Computed values

The (110) surface of B2 RuAl (space group Pm-3m) (8.4 Å film) was studied in GGA-PBEsol, where its γ_surf equals 2.53 J m-2.
Within GGA-PBEsol, P substituting for S in Zn3SSe2 (space group P3m1) (1 in 4) (remark: doubtful) is found to have a total spin moment per cell of 0.432 Bohr magnetons and a maximum local spin moment of 0.065 Bohr magnetons.
the tantalum niobium titanium carbide Ta2Nb3TiC6 (space group Pm) was studied in LDA, where its near-Fermi-level density of states (DOS, window half-width ≈ 0.4 eV) equals 0.342 states/eV per atom.
A (1 1 0)-oriented surface of ordered Ta0.25Nb0.75 (space group Fm-3m) (11.7 Å slab) was studied in LDA (remark: doubtful: it includes the strain energy of another functional's geometry), where its γ_surf equals 2.48 J m-2.
A (10-10)-oriented surface of wurtzite CdTe (8.1 Å slab) was studied in GGA-PBEsol (remark: doubtful: it includes the strain energy of another functional's geometry), where its γ_surf equals 0.30 J m-2.
A neutral Nb vacancy (next to 6 Se) in NbSSe (space group P-6m2) (24-atom cell) was studied in vdW-DF-cx, where its near-Fermi-level density of states (DOS, window half-width ≈ 0.4 eV) equals 0.576 states/eV per atom.
V_Ga× in wurtzite GaN (space group P6_3mc) (cell size N_atoms = 36) was studied in GGA-PBE, where its total spin moment per cell equals 2.992 Bohr magnetons and its maximum local spin moment equals 0.238 Bohr magnetons.
A nanosheet of GeSb2Te4 (space group R3m) (1L nanosheet) was studied in LDA (remark: doubtful: it includes the strain energy of another functional's geometry), where its formation energy equals -0.04 eV atom⁻¹.
Within MACE-MPA-0 (machine-learned potential), HfZr2VN4 (space group Cmmm) is found to have a formation energy of -1.53 eV atom⁻¹.
V_Nb× in tantalum niobium carbide Ta2NbC3 (space group P-3m1) (cell size N_atoms = 24) was studied in r²SCAN, where its near-Fermi-level density of states (DOS, window half-width ≈ 0.4 eV) equals 0.267 states/eV per atom.
Ga_Co in intermetallic Fe7Co (space group Im-3m) (site fraction 1/4) was studied in GGA-PBE, where its near-Fermi-level density of states (DOS, window half-width ≈ 0.4 eV) equals 0.773 states/eV per atom, its degree of spin polarisation around E_F equals 9.07 %, its total spin moment per cell equals 70.48 Bohr magnetons and its maximum local spin moment equals 2.471 Bohr magnetons.
BiYCd2O4Br2 (space group Pm) was studied in GGA-PBEsol, where its bulk elastic modulus equals 35 GPa.
Within HSE06@PBE, MgSiO3 (space group C2/m) is found to have a calculated largest E_g near the Fermi energy of 6.576 eV and a calculated HOMO-LUMO energy gap ΔE_HL of 6.576 eV. When MgSiO3 (enstatite, Pbca) is measured, the band gap is 8.8 eV (300 K, normal-incidence specular reflectance).
Within revPBE, a (11-20)-oriented surface of NbYN2S (space group P-6m2) (7.3 Å slab) (remark: doubtful: it includes the strain energy of another functional's geometry) is found to have a γ_surf of 0.46 J m-2.
Within rigid-ion Morse (force field), a (11-20)-oriented surface of 2H-CuScO2 (6.5 Å slab) is found to have a γ_surf of 1.13 J m-2.
A (1 1 1)-oriented surface of Fe (space group Fm-3m) (13.8 Å slab) was studied in PW91 (remark: doubtful), where its near-Fermi-level density of states (DOS, window half-width ≈ 0.2 eV) equals 1.822 states/eV per atom.
Within r²SCAN, fcc Pt is found to have a near-Fermi-level density of states (DOS, window half-width ≈ 0.4 eV) of 1.463 states/eV per atom, a G_H of 53.54 GPa, a VRH Young's modulus of 150.8 GPa, an elastic tensor component C11 of 334.8 GPa, an elastic tensor component C12 of 243.1 GPa and an elastic tensor component C44 of 59.38 GPa. Experiment gives it a shear modulus of 61 GPa (fcc), a Young's modulus of 170 GPa (fcc, 293 K), a C11 of 347 GPa (cubic, single crystal, 298 K), a C12 of 250.7 GPa (cubic, single crystal) and a C44 of 76.5 GPa (single crystal, 300 K).
A sheet of LaBiO2I2 (space group P4mm) (3 layers) was studied in PBE+D3(BJ), where its mean nearest-neighbour distance equals 2.724 Å, its thickness t measured between outermost atomic centres equals 24.31 Å and its average layer-to-layer distance equals 9.069 Å.
Within r²SCAN, Si_P in sodium mercury phosphide Na4HgP2 (space group R-3m) (site fraction 1/8) is found to have a calculated largest E_g near the Fermi energy of 0.662 eV and a calculated HOMO-LUMO energy gap ΔE_HL of 0.000 eV.
AlB2P3 (space group P3m1) was studied in PW91, where its calculated largest E_g near the Fermi energy equals 0.243 eV and its calculated HOMO-LUMO energy gap ΔE_HL equals 0.243 eV.
paraguanajuatite (Bi2Se3) was studied in LDA (VWN) (remark: doubtful: the gap is so narrow that the bands may be crossed or inverted), where its calculated band gap E_g equals 0.04 eV. When Bi2Se3 (R-3m) is measured, the band gap is 0.27 eV (tetradymite, 298 K).
fcc Ni was studied in GGA-PBE, where its bulk elastic modulus equals 197 GPa. Experiment gives Ni (Fm-3m) a bulk modulus of 176 GPa (fcc, polycrystal).
A (0 1 0)-oriented surface of ordered Mg0.25Zn0.75O (space group Amm2) (7.9 Å slab) was studied in PBEsol+D3(BJ), where its ionization potential (IP) equals 5.92 eV.
NbSiC2 (space group P6_3mc) was studied in LDA, where its formation energy equals 0.13 eV atom⁻¹.
Within r²SCAN, ordered Ta0.5Nb0.5Cr2 (space group P6_3mc) is found to have a formation energy of 0.12 eV atom⁻¹.
Within r²SCAN, the (111) surface of δ′-LiAl3 (space group Pm-3m) (11.6 Å film) is found to have a calculated band gap E_g of 0.00 eV.
Within GGA-PBEsol, the (100) surface of TaNO (space group C2/m) (12.4 Å film) is found to have a conduction band minimum below the vacuum level of 4.73 eV.
Within GGA-PBEsol, a (0001)-oriented surface of hexagonal K3Sb (10.7 Å slab) is found to have a calculated band gap E_g of 0.55 eV. In the lab, K3Sb (hexagonal, P63/mmc) shows a band gap of 1.1 eV (n-type photocathode).
Within GGA-PBEsol, a (0 0 1)-oriented surface of strontium copper oxide SrCuO2 (space group Cmcm) (5.9 Å slab) is found to have a γ_surf of 1.06 J m-2.
Within revPBE+D3(BJ), intermetallic InBi (space group Immm) is found to have a near-Fermi-level density of states (DOS, window half-width ≈ 0.4 eV) of 0.476 states/eV per atom.
V_S× in a sheet of gallium sulfide GaS (cell size N_atoms = 36) was studied in HSE06@PBE, where its calculated largest E_g near the Fermi energy equals 1.638 eV and its calculated HOMO-LUMO energy gap ΔE_HL equals 1.638 eV.
A (1 1 0)-oriented surface of rutile-type SiO2 (9.0 Å slab) was studied in LDA (remark: doubtful: it includes the strain energy of another functional's geometry), where its γ_surf equals 1.68 J m-2. Experimentally, SiO2 (phase not stated) has a mean surface energy of 0.287 J/m² (surface free energy in vacuo).